* (010)-oriented IrNi5 surface (Amm2), 3.8-Å-thick slab: HSE06 total magnetic moment per atom 1.1 μB per atom
* Mn4FePtNi4, (110) film, about 9 Å thick (on the ordered crystal's own axes), with Pd for the outermost Mn: HISS total magnetic moment per atom 2.0 μB per atom
* (11-20)-oriented GdAl2Si2 surface (P-3m1), 8.3-Å-thick slab: PBEsol total magnetic moment per atom 1.4 μB per atom
* (100)-oriented Mn3Pd7 surface (C2/m), 6.8-Å-thick slab: HSE06 (remark: not the ground state) total magnetic moment per atom 1.5 μB per atom
* Ni5Al, (010)-oriented slab, thickness ≈ 11 Å, indexed as {110} in the underlying cubic cell, Cu substituted for the outermost Ni: HSE06 total magnetic moment per atom 0.3 μB per atom
* NaTl2CrCl6 (P-3m1), (10-10) surface, 17.9 Å film: HSE12s total magnetic moment per atom 0.3 μB per atom
* YMnSiN, (100)-oriented slab, thickness t ≈ 7 Å (ordered-cell indices), Ni substitution at the outermost Mn sites: r2SCAN total magnetic moment per atom 0.2 μB per atom
* NbVMo2Se6Te2 (Imm2): r2SCAN+D3(BJ) total magnetic moment per atom 0.2 μB per atom
* Y2FeGa6, (111)-oriented slab, ~15 Å thick, indexed on the ordered crystal's axes: PBEsol total magnetic moment per atom 0.2 μB per atom
* Co3Ag2Al (C2/m), (100) surface, 12.2 Å film: r2SCAN total magnetic moment per atom 0.9 μB per atom
* K2VCl3F (Immm), (010) surface, 7.3 Å film: PBEsol (remark: not the ground state) total magnetic moment per atom 0.4 μB per atom
* Fe2Co (Fmmm): PBEsol total magnetic moment per atom 2.2 μB per atom
* Ti2NbVO8 (Imm2), (100) surface, 9.8 Å film: PBEsol total magnetic moment per atom 0.2 μB per atom
* CoNi11Zn4C2 (Fmmm): PBEsol total magnetic moment per atom 0.1 μB per atom
* ordered MnMo0.5W0.5PtNi (Fmmm): WC (remark: doubtful) total magnetic moment per atom 0.3 μB per atom
* MnTa2S6 (C2/m): r2SCAN+D3(BJ) total magnetic moment per atom 0.1 μB per atom
* (010)-oriented MnCr2TeO8 surface (Cmmm), 9.6-Å-thick slab: HSE06 (remark: not the ground state) total magnetic moment per atom 0.8 μB per atom
* CrIr4, (110) film, about 8 Å thick ({210} on the underlying cubic axes), with Ni for the outermost Ir: LDA total magnetic moment per atom 0.0 μB per atom
* Co8Pt (I4/mmm): HSE06 total magnetic moment per atom 1.8 μB per atom
* (010)-oriented Cs2K2OsO4 surface (C2/m), 6.4-Å-thick slab: r2SCAN total magnetic moment per atom 0.2 μB per atom
* Co2Pt2Ni5 (C2/m): HISS total magnetic moment per atom 1.0 μB per atom
* (110)-oriented TiCo3Al2 surface (P4/mmm), 8.2-Å-thick slab: LDA total magnetic moment per atom 0.0 μB per atom
* RbAmO2F2 (R-3m), (11-20) surface, 8.5 Å film: HSE06 total magnetic moment per atom 0.7 μB per atom
* FePd4Co3Pt (Cm): HSE06 total magnetic moment per atom 1.3 μB per atom
* (11-20)-oriented AgMnSe2 surface (R3m), 7.3-Å-thick slab: HISS (remark: not the ground state) total magnetic moment per atom 1.0 μB per atom
* (101)-oriented FeCo4 surface (I4/m), 7.6-Å-thick slab: r2SCAN total magnetic moment per atom 2.1 μB per atom
* FeCoNi3 (Cm): optB86b-vdW total magnetic moment per atom 1.2 μB per atom
* Fe2Al (I4/mmm): PBEsol (remark: doubtful: it relaxed to a cell whose proportions differ from the given one's by over 8%) total magnetic moment per atom 1.2 μB per atom
* (100)-oriented BaCoSi surface (P4/nmm), 9.7-Å-thick slab: PBEsol total magnetic moment per atom 0.0 μB per atom
* (100)-oriented CoPd2 surface (C2/m), 9.7-Å-thick slab: r2SCAN total magnetic moment per atom 0.9 μB per atom
* (101)-oriented ReCr2O6 surface (P4_2/mnm), 8.0-Å-thick slab: r2SCAN+rVV10 total magnetic moment per atom 0.8 μB per atom
* B1 NdN: r2SCAN total magnetic moment per atom 1.5 μB per atom; vs experiment: saturation moment per atom 1.55 μB (NaCl type, 0 K)